Simulation summary

When a sheet of PuCl3 is calculated with PET-OMat-S (machine-learned potential) (remark: without LO-TO splitting), the highest optical phonon frequency at Γ is 231 cm⁻¹.